First-principles data

## Sb3AsO4F4 in P1
rVV10 results
average nearest-neighbor distance around Sb (CN = 3): 2.044 Å

## Ba3Hf3Sb2P4 in P-1, #2
r2SCAN meta-GGA results
average nearest-neighbor distance around Sb (CN = 3): 2.956 Å